Simulation summary

Task: estimate the DFT-r2SCAN result for WBi$_6$O$_{12}$ in R$\bar{3}$, no. 148.
Answer: V/N 15.5 Å3/atom

Q: What does PBE0 give for Ca2Hf3O8 in C2/m (remark: without LO-TO splitting)?
A: The ω$_{max}$(Γ) is 665 cm^-1.